Computed values

r2SCAN gives Li5GeP3 in C2/c a shear modulus of 33 GPa and a Young's modulus of 78 GPa.
r2SCAN+rVV10 gives Cs2F5Sb in Cmcm a shear modulus of 14 GPa and a Young's modulus of 35 GPa.
r2SCAN predicts that BaO9Si4 in P-6c2 has a shear modulus of 82 GPa and a Young's modulus of 207 GPa.
r2SCAN predicts that Ga2Pt3Tm in P63/mmc has a shear modulus of 63 GPa and a Young's modulus of 168 GPa.
r2SCAN gives Nb3Cu2 in I4/mmm a shear modulus of 60 GPa and a Young's modulus of 161 GPa.
r2SCAN predicts that AsSSc2 in P63/mmc has a shear modulus of 63 GPa and a Young's modulus of 155 GPa.
PBEsol predicts that NiOsSb6 in C2/m has a shear modulus of 56 GPa and a Young's modulus of 141 GPa.
r2SCAN gives Cd2GeO4 in R-3 a shear modulus of 15 GPa and a Young's modulus of 40 GPa.
r2SCAN predicts that Ge3V5 in I4/mcm (no spin) has a shear modulus of 111 GPa and a Young's modulus of 279 GPa.
r2SCAN predicts that Co2Hf4In5 in Pbam has a shear modulus of 56 GPa and a Young's modulus of 143 GPa.
r2SCAN predicts that Ge6Mn6Y in P6/mmm has a shear modulus of 97 GPa and a Young's modulus of 233 GPa.
When Pd (Fm-3m) is measured, the shear modulus is 43 GPa (polycrystal, 298 K, coarse-grained, ultrasonic) and the Young's modulus is 117 GPa (99.5% purity). r2SCAN gives Pd in Fm-3m a shear modulus of 58 GPa and a Young's modulus of 157 GPa.
r2SCAN gives BaCuSiSr in Amm2 a shear modulus of 16 GPa and a Young's modulus of 40 GPa.
r2SCAN predicts that Cu2SeTe2 in P-1 has a shear modulus of 17 GPa and a Young's modulus of 44 GPa.
r2SCAN predicts that B6C3La2Th in R-3m has a shear modulus of 112 GPa and a Young's modulus of 272 GPa.
r2SCAN predicts that C4Dy2Fe in Ibam has a shear modulus of 70 GPa and a Young's modulus of 184 GPa.
r2SCAN predicts that ErIrNi in Imma has a shear modulus of 69 GPa and a Young's modulus of 182 GPa.
r2SCAN predicts that C3GaTi2Zr2 in P63/mmc has a shear modulus of 134 GPa and a Young's modulus of 318 GPa.
r2SCAN+rVV10 gives AlInO3 in P63/mmc a shear modulus of 99 GPa and a Young's modulus of 257 GPa.
r2SCAN gives Al4CoFe3 in I4/mmm a shear modulus of 88 GPa and a Young's modulus of 217 GPa.
r2SCAN gives Fe2Ir3 in R-3m a shear modulus of 142 GPa and a Young's modulus of 362 GPa.
r2SCAN predicts that In2Li7 in P-3m1 has a shear modulus of 12 GPa and a Young's modulus of 30 GPa.
r2SCAN+rVV10 gives tetradymite-type Hf2PTe2 a shear modulus of 30 GPa and a Young's modulus of 74 GPa.
r2SCAN+rVV10 gives HgSbSr in C2/m a shear modulus of 21 GPa and a Young's modulus of 54 GPa.